DFT-HSE06 gives LiBa2TiO6 (Fm-3m) a total magnetic moment per atom of 0.30 μB per atom.
DFT-PBEsol gives Mn₃Pt (#221) (+3% (110) biaxial strain) (remark: doubtful; without LO-TO splitting) a highest-frequency Γ mode without LO–TO splitting of 259 cm^-1.
DFT-r2SCAN gives ordered Mg₀.₆Zn₀.₂Cd₀.₂ (#44) (pressurized to 2 GPa) a cell length a of 4.560 Å, a unit-cell edge length b of 7.826 Å, a lattice parameter c of 5.606 Å, a ρ_calc of 4.162 g cm⁻³, a mean nearest-neighbour distance of 2.702 Å and a d_min(Mg–first shell) of 2.674 Å.
DFT-PBEsol predicts that LiGaSSe (#24) (-3% (010) biaxial strain) has a frequency of the lowest Γ-point optical mode (negative values denote imaginary frequencies) of 83.09 cm^-1.
DFT-PBEsol gives BaGa2O4 (P21) (on the lattice of SrGa2O4) (remark: without LO-TO splitting) a highest-frequency Γ mode without LO–TO splitting of 808 cm^-1.
DFT-PBEsol predicts that InGa2B2Sb5 (R3m) has a frequency of the lowest Γ-point optical mode (negative values denote imaginary frequencies) of 28.98 cm^-1.
MACE-MPA-0 (machine-learned potential) predicts that In₄NAs₃ (#156) (pressurized to 3 GPa) (remark: without LO-TO splitting) has a highest-frequency Γ mode without LO–TO splitting of 517 cm^-1.
DFT-HSE06 gives ZrWCoSi₂ (#119) (+3% (110) biaxial strain) a frequency of the lowest Γ-point optical mode (negative values denote imaginary frequencies) of 99.75 cm^-1.
DFT-r2SCAN gives ordered Sn₀.₂₅Si₀.₇₅ (#59) (-2.25% (010) biaxial strain) a volume of 22.7 Å³ per atom.
DFT-r2SCAN predicts that indium orthoarsenate (#65) has a frequency of the lowest Γ-point optical mode (negative values denote imaginary frequencies) of 80.37 cm^-1.
DFT-PBEsol predicts that TiTaNb₂ (#47) has a mean density of states in a window of roughly ±0.2 eV centred on E_F of 1.603 states/eV per atom, a mean Fermi speed of 4.063 10⁵ m/s, a polycrystalline shear modulus in the Voigt-Reuss-Hill approximation of 43.20 GPa, a VRH Young's modulus of 119.5 GPa, a Drude plasma energy ħω_p averaged over directions of 7.521 eV and a direction-averaged ρλ of 4.493 10⁻¹⁶ Ω m².
HSE06+D3(BJ) gives ordered W₀.₅Mo₀.₅Se₁.₇₅S₀.₂₅ (#1) a theoretical energy band gap of 1.21 eV.
PET-MAD-S 1.6 (machine-learned potential) predicts that MgK2ZnH4F2 (I4/mmm) has a volume of 12.4 Å³ per atom.
DFT-r2SCAN predicts that ZrNbAs₂ (#187) has a volume of 19.3 Å³ per atom.
DFT-PBEsol predicts that Ta₂Mo₃N₅ (#187) has a volume of 10.2 Å³ per atom.
PET-OMAD-S+D3(BJ) (machine-learned potential) gives HfZrPt2S6Se2 (Cm) a volume of 19.0 Å³ per atom.